Computed values

AMSET without the carriers' screening of phonons (r2SCAN's bands fitted to HSE06's, with spin-orbit coupling) gives Hg2Cd2ZnTe5 (I-4m2) a p-type carrier mobility at 900 K computed with AMSET of 14 cm2/V·s, an AMSET-calculated p-type power factor maximized over carrier concentration at 900 K of 11.1 μW/(cm K²), a Seebeck coefficient calculated with AMSET at 900 K and a hole concentration of 10¹⁹ cm⁻³ of 398 μV K⁻¹, a dimensionless figure of merit at 900 K, optimized over hole concentration, for an assumed phonon thermal conductivity of 0.63, a μ_h (AMSET, 900 K, second-best axis) of 17 cm2/V·s and an inverse hole lifetime due to polar phonons in the impurity-free crystal at 900 K of 176.4 per ps. AMSET without the carriers' screening of phonons (r2SCAN's bands fitted to HSE06's, with spin-orbit coupling) gives ordered CuGa0.5Al0.5Se2 (I-4) a p-type carrier mobility at 900 K computed with AMSET of 14 cm2/V·s, an AMSET-calculated p-type power factor maximized over carrier concentration at 900 K of 26.7 μW/(cm K²), a Seebeck coefficient calculated with AMSET at 900 K and a hole concentration of 10¹⁹ cm⁻³ of 504 μV K⁻¹, a dimensionless figure of merit at 900 K, optimized over hole concentration, for an assumed phonon thermal conductivity of 1.17, a μ_h (AMSET, 900 K, second-best axis) of 13 cm2/V·s and an inverse hole lifetime due to polar phonons in the impurity-free crystal at 900 K of 128.3 per ps. AMSET without the carriers' screening of phonons (r2SCAN's bands fitted to HSE06's, without spin-orbit coupling) gives ordered CuGaSe0.5S1.5 (C2) (temperature: 900, bands: hse06, carriers: holes, doping: 19) a p-type carrier mobility at 900 K computed with AMSET of 11 cm2/V·s, a μ_h (AMSET, 900 K, second-best axis) of 11 cm2/V·s, a ratio of POP to total scattering rate for holes in the pristine crystal at T = 900 K of 96 %, an inverse hole lifetime due to polar phonons in the impurity-free crystal at 900 K of 159.7 per ps, a hole drift mobility μ computed using AMSET at a carrier density of 10¹⁹ cm⁻³ and 900 K of 9 cm2/V·s and a σ (p = 10¹⁹ cm⁻³, 900 K, AMSET) of 15 S/cm. AMSET without the carriers' screening of phonons (r2SCAN's bands fitted to HSE06's, with spin-orbit coupling) predicts that Cu2SnBr6 (R-3) has a p-type carrier mobility at 900 K computed with AMSET of 1 cm2/V·s, an AMSET-calculated p-type power factor maximized over carrier concentration at 900 K of 5.6 μW/(cm K²), a Seebeck coefficient calculated with AMSET at 900 K and a hole concentration of 10¹⁹ cm⁻³ of 625 μV K⁻¹, a dimensionless figure of merit at 900 K, optimized over hole concentration, for an assumed phonon thermal conductivity of 0.45, a μ_h (AMSET, 900 K, second-best axis) of 1 cm2/V·s and an inverse hole lifetime due to polar phonons in the impurity-free crystal at 900 K of 443.9 per ps. AMSET without the carriers' screening of phonons (r2SCAN's bands fitted to HSE06's, with spin-orbit coupling) gives Cu2InAlS4 (I-4) a p-type carrier mobility at 900 K computed with AMSET of 5 cm2/V·s, an AMSET-calculated p-type power factor maximized over carrier concentration at 900 K of 20.3 μW/(cm K²), a Seebeck coefficient calculated with AMSET at 900 K and a hole concentration of 10¹⁹ cm⁻³ of 592 μV K⁻¹, a dimensionless figure of merit at 900 K, optimized over hole concentration, for an assumed phonon thermal conductivity of 1.15, a μ_h (AMSET, 900 K, second-best axis) of 4 cm2/V·s and an inverse hole lifetime due to polar phonons in the impurity-free crystal at 900 K of 244.5 per ps. AMSET without the carriers' screening of phonons (r2SCAN's bands fitted to HSE06's, with spin-orbit coupling) predicts that ilmenite-type CuVO3 (R-3) (temperature: 900, bands: hse06, carriers: holes, doping: 19) has a p-type carrier mobility at 900 K computed with AMSET of 0.0 cm2/V·s, a μ_h (AMSET, 900 K, second-best axis) of 0.0 cm2/V·s, a ratio of POP to total scattering rate for holes in the pristine crystal at T = 900 K of 79 %, an inverse hole lifetime due to polar phonons in the impurity-free crystal at 900 K of 485.0 per ps, a hole drift mobility μ computed using AMSET at a carrier density of 10¹⁹ cm⁻³ and 900 K of 0.0 cm2/V·s and a σ (p = 10¹⁹ cm⁻³, 900 K, AMSET) of 1 S/cm. AMSET without the carriers' screening of phonons (r2SCAN's bands fitted to HSE06's, with spin-orbit coupling) gives TeSe3O (P1) a p-type carrier mobility at 900 K computed with AMSET of 3 cm2/V·s, an AMSET-calculated p-type power factor maximized over carrier concentration at 900 K of 2.9 μW/(cm K²), a Seebeck coefficient calculated with AMSET at 900 K and a hole concentration of 10¹⁹ cm⁻³ of 449 μV K⁻¹, a dimensionless figure of merit at 900 K, optimized over hole concentration, for an assumed phonon thermal conductivity of 0.24, a μ_h (AMSET, 900 K, second-best axis) of 2 cm2/V·s and an inverse hole lifetime due to polar phonons in the impurity-free crystal at 900 K of 489.0 per ps. AMSET without the carriers' screening of phonons (r2SCAN's bands fitted to HSE06's, without spin-orbit coupling) predicts that Zn3SeS2 (Cc) (temperature: 900, bands: hse06, carriers: holes, doping: 19) has a p-type carrier mobility at 900 K computed with AMSET of 6 cm2/V·s, a μ_h (AMSET, 900 K, second-best axis) of 6 cm2/V·s, a ratio of POP to total scattering rate for holes in the pristine crystal at T = 900 K of 93 %, an inverse hole lifetime due to polar phonons in the impurity-free crystal at 900 K of 307.7 per ps, a hole drift mobility μ computed using AMSET at a carrier density of 10¹⁹ cm⁻³ and 900 K of 6 cm2/V·s and a σ (p = 10¹⁹ cm⁻³, 900 K, AMSET) of 9 S/cm. AMSET without the carriers' screening of phonons (r2SCAN's bands fitted to HSE06's, with spin-orbit coupling) gives ordered ZnTe0.8S0.2 (Imm2) a p-type carrier mobility at 900 K computed with AMSET of 18 cm2/V·s, an AMSET-calculated p-type power factor maximized over carrier concentration at 900 K of 8.9 μW/(cm K²), a Seebeck coefficient calculated with AMSET at 900 K and a hole concentration of 10¹⁹ cm⁻³ of 386 μV K⁻¹, a dimensionless figure of merit at 900 K, optimized over hole concentration, for an assumed phonon thermal conductivity of 0.58, a μ_h (AMSET, 900 K, second-best axis) of 12 cm2/V·s and an inverse hole lifetime due to polar phonons in the impurity-free crystal at 900 K of 168.5 per ps. AMSET without the carriers' screening of phonons (r2SCAN's bands fitted to HSE06's, without spin-orbit coupling) gives Sr2SbBr (R-3m) (temperature: 900, bands: hse06, carriers: holes, doping: 19) a p-type carrier mobility at 900 K computed with AMSET of 1 cm2/V·s, a μ_h (AMSET, 900 K, second-best axis) of 1 cm2/V·s, a ratio of POP to total scattering rate for holes in the pristine crystal at T = 900 K of 92 %, an inverse hole lifetime due to polar phonons in the impurity-free crystal at 900 K of 913.7 per ps, a hole drift mobility μ computed using AMSET at a carrier density of 10¹⁹ cm⁻³ and 900 K of 1 cm2/V·s and a σ (p = 10¹⁹ cm⁻³, 900 K, AMSET) of 1 S/cm. AMSET without the carriers' screening of phonons (r2SCAN's bands fitted to HSE06's, with spin-orbit coupling) predicts that Mg3CdS4 (Pmn21) (temperature: 900, bands: hse06, carriers: holes, doping: 19) has a p-type carrier mobility at 900 K computed with AMSET of 1 cm2/V·s, a μ_h (AMSET, 900 K, second-best axis) of 1 cm2/V·s, a ratio of POP to total scattering rate for holes in the pristine crystal at T = 900 K of 91 %, an inverse hole lifetime due to polar phonons in the impurity-free crystal at 900 K of 767.9 per ps, a hole drift mobility μ computed using AMSET at a carrier density of 10¹⁹ cm⁻³ and 900 K of 1 cm2/V·s and a σ (p = 10¹⁹ cm⁻³, 900 K, AMSET) of 1 S/cm. AMSET without the carriers' screening of phonons (r2SCAN's bands fitted to HSE06's, with spin-orbit coupling) predicts that CaGeSe2 (Pm) has a p-type carrier mobility at 900 K computed with AMSET of 18 cm2/V·s, an AMSET-calculated p-type power factor maximized over carrier concentration at 900 K of 15.1 μW/(cm K²), a Seebeck coefficient calculated with AMSET at 900 K and a hole concentration of 10¹⁹ cm⁻³ of 386 μV K⁻¹, a dimensionless figure of merit at 900 K, optimized over hole concentration, for an assumed phonon thermal conductivity of 0.68, a μ_h (AMSET, 900 K, second-best axis) of 19 cm2/V·s and an inverse hole lifetime due to polar phonons in the impurity-free crystal at 900 K of 227.0 per ps. AMSET without the carriers' screening of phonons (r2SCAN's bands fitted to HSE06's, with spin-orbit coupling) predicts that SnP2S6 (R3) has a p-type carrier mobility at 900 K computed with AMSET of 2 cm2/V·s, an AMSET-calculated p-type power factor maximized over carrier concentration at 900 K of 7.4 μW/(cm K²), a Seebeck coefficient calculated with AMSET at 900 K and a hole concentration of 10¹⁹ cm⁻³ of 587 μV K⁻¹, a dimensionless figure of merit at 900 K, optimized over hole concentration, for an assumed phonon thermal conductivity of 0.55, a μ_h (AMSET, 900 K, second-best axis) of 3 cm2/V·s and an inverse hole lifetime due to polar phonons in the impurity-free crystal at 900 K of 489.5 per ps. AMSET without the carriers' screening of phonons (r2SCAN's bands fitted to HSE06's, with spin-orbit coupling) gives hexagonal antiperovskite Ba3SbN (P63/mmc) a p-type carrier mobility at 900 K computed with AMSET of 10 cm2/V·s, an AMSET-calculated p-type power factor maximized over carrier concentration at 900 K of 4.3 μW/(cm K²), a Seebeck coefficient calculated with AMSET at 900 K and a hole concentration of 10¹⁹ cm⁻³ of 348 μV K⁻¹, a dimensionless figure of merit at 900 K, optimized over hole concentration, for an assumed phonon thermal conductivity of 0.31, a μ_h (AMSET, 900 K, second-best axis) of 10 cm2/V·s and an inverse hole lifetime due to polar phonons in the impurity-free crystal at 900 K of 328.3 per ps. AMSET without the carriers' screening of phonons (r2SCAN's bands fitted to HSE06's, with spin-orbit coupling) predicts that TiSnO4 (P-421m) (temperature: 900, bands: hse06, carriers: holes, doping: 19) has a p-type carrier mobility at 900 K computed with AMSET of 1 cm2/V·s, a μ_h (AMSET, 900 K, second-best axis) of 1 cm2/V·s, a ratio of POP to total scattering rate for holes in the pristine crystal at T = 900 K of 100 %, an inverse hole lifetime due to polar phonons in the impurity-free crystal at 900 K of 745.8 per ps, a hole drift mobility μ computed using AMSET at a carrier density of 10¹⁹ cm⁻³ and 900 K of 1 cm2/V·s and a σ (p = 10¹⁹ cm⁻³, 900 K, AMSET) of 2 S/cm. AMSET without the carriers' screening of phonons (r2SCAN's bands fitted to HSE06's, with spin-orbit coupling) gives Mg4TiN4 (Cmcm) (temperature: 900, bands: hse06, carriers: holes, doping: 19) a p-type carrier mobility at 900 K computed with AMSET of 1 cm2/V·s, a μ_h (AMSET, 900 K, second-best axis) of 1 cm2/V·s, a ratio of POP to total scattering rate for holes in the pristine crystal at T = 900 K of 83 %, an inverse hole lifetime due to polar phonons in the impurity-free crystal at 900 K of 425.9 per ps, a hole drift mobility μ computed using AMSET at a carrier density of 10¹⁹ cm⁻³ and 900 K of 1 cm2/V·s and a σ (p = 10¹⁹ cm⁻³, 900 K, AMSET) of 2 S/cm.